Simulation summary

We ran HSE06@PBE on an ultrathin sheet of WSSe and found that its valence band maximum below the vacuum level is 5.53 eV.

We ran r²SCAN on Li2GeMoO6 in R-3 and found that its a is 5.008 Å, its length of lattice vector c is 13.08 Å, its density is 4.881 g/cm3, its mean nearest-neighbour (NN) spacing is 1.904 Å, its shortest center-to-vertex distance in the Mo coordination polyhedron is 1.911 Å and its distance from molybdenum to the furthest atom in its first coordination sphere is 1.911 Å.

We ran PBE+D3(BJ) on ordered Sb2S1.5Te1.5 in C2/m and found that its ΔE_f is -0.18 eV per atom.

We ran SCAN on the molybdenum rhenium selenide MoReSe4 in P-6m2 (pressurized to 2 GPa) and found that its calculated E_gap is 0.00 eV.

We ran GGA-PBEsol on rocksalt boron nitride and found that its polycrystalline Poisson's ratio ν (Hill average) is 0.168. In the lab, BN (cubic, F-43m) shows a Poisson's ratio of 0.15.

When ordered Ga0.5In0.5As0.5Sb0.5 in R3m is calculated with GGA-PBE, the lowest zone-center optical phonon frequency (negative if imaginary) is 42.66 1/cm.

When Sr2PtTeO6 in I4/m is calculated with PET-OMat-S (machine-learned potential), the mean atomic volume is 13.9 Å³ per atom.

We ran optB86b-vdW on intermetallic AgCuRu2 in Pmmm and found that its average DOS within approximately ±0.2 eV of the Fermi level is 1.260 states/eV per atom and its average Fermi velocity is 3.269 10⁵ m/s.

When intermetallic ZrCuPb2 in P4/nmm (ε_biax = +2.4% in the (001) plane) is calculated with MACE-MPA-0 (machine-learned potential), the strain energy is 7.810 meV per atom and the mean biaxial stress (tension positive) is 2.278 GPa.

We ran GGA-PBE on intermetallic Fe8Co5Pd3 in Cmm2 (ε_biax = +1.5% in the (001) plane) and found that its average DOS within approximately ±0.4 eV of the Fermi level is 0.845 states/eV per atom, its spin polarization around the Fermi energy is -64.22 %, its maximum site-projected spin moment is 2.899 μB, its strain energy is 4.454 meV per atom and its mean biaxial stress (tension positive) is 3.821 GPa.

We ran ADP (force field) on α-zirconium (ε_biax = -1.2% in the (0001) plane) and found that its strain energy is 4.543 meV per atom and its mean biaxial stress (tension positive) is -2.623 GPa.

We ran GGA-PBE on intermetallic CeNi4Cd in F-43m (-1.5% [001] uniaxial strain) (remark: without LO-TO splitting) and found that its highest-frequency Γ mode without LO–TO splitting is 286 1/cm.

When intermetallic TiNbRu4Al2 in P4/mmm (ε_biax = +1% in the (001) plane) is calculated with r²SCAN, the mean atomic volume is 14.4 Å³ per atom.

When Nb9Co4Si in I4/mcm is calculated with GGA-PBE, the mean atomic volume is 15.6 Å³ per atom.

We ran GGA-PBEsol on GeBi2Se2Te2 in Imm2 and found that its ΔE_f is -0.14 eV per atom.

When TiV3O8 in P2/m (at 15 GPa) is calculated with GGA-PBEsol, the mean atomic volume is 9.3 Å³ per atom.

We ran SevenNet-0+D3(BJ) (machine-learned potential) on tellurium-I (ε_biax = +0.5% in the (10-10) plane) (remark: doubtful) and found that its lowest zone-center optical phonon frequency (negative if imaginary) is 40.52 1/cm.

We ran GGA-PBEsol on stannite copper manganese tin selenide and found that its net magnetic moment μ is 0.59 μB per atom.

We ran MACE-MPA-0 (machine-learned potential) on gallium antimonide-I (+3% [110] uniaxial strain) and found that its strain energy is 5.385 meV per atom and its uniaxial normal stress (compression negative) is 1.906 GPa.

When the sodium copper oxide Na3CuO3 in P42/mnm (ε_biax = +1.5% in the (110) plane) is calculated with LDA, the calculated direct gap E_g,dir is 1.103 eV.

We ran GGA-PBE on ordered CdS0.5Se0.25Te0.25 in P3m1 and found that its ΔE_f is -0.56 eV per atom.

We ran GGA-PBEsol on the cobalt titanium fluoride CoTiF6 in Fm-3m (ε_biax = -4.5% in the (001) plane) (remark: not the ground state) and found that its average DOS within approximately ±0.2 eV of the Fermi level is 0.693 states/eV per atom, its spin polarization around the Fermi energy is -100 %, its maximum site-projected spin moment is 2.507 μB, its strain energy is 53.29 meV per atom and its mean biaxial stress (tension positive) is -15.38 GPa.

We ran rev-vdW-DF2 on MnNiP2S6 in C2 (ε_biax = -2.4% in the (001) plane) and found that its a is 5.742 Å, its unit-cell parameter b is 9.957 Å, its length of lattice vector c is 6.661 Å, its density is 3.345 g/cm3, its mean nearest-neighbour (NN) spacing is 2.118 Å and its shortest center-to-vertex distance in the S coordination polyhedron is 2.031 Å.

We ran WC on Nb2CAs MAX phase and found that its average DOS within approximately ±0.2 eV of the Fermi level is 0.354 states/eV per atom.